Simulation summary

r²SCAN+rVV10 gives CuSeSnTe₂Y (#63) a number of electrons in occupied 5s states per Te atom of 1.8, a DOS-weighted average of E − E_VBM over occupied Te 5s states of -11.10 eV, a number of electrons in occupied 5p states per Te atom of 4.5, a DOS-weighted average of E − E_VBM over occupied Te 5p states of -2.50 eV, a number of electrons in occupied 4p states per Se atom of 4.7 and a DOS-weighted average of E − E_VBM over occupied Se 4p states of -3.22 eV.